crystal & space group & theory & remark & magnetization M [μB/atom] \\
\hline
Y4Pa3As7 & I4/mmm, tetragonal & r2SCAN & the magnetic order is undecided & 0.10 \\
Sr2ZrGe4O12 & P4/nbm, tetragonal & r2SCAN & - & 0.00 \\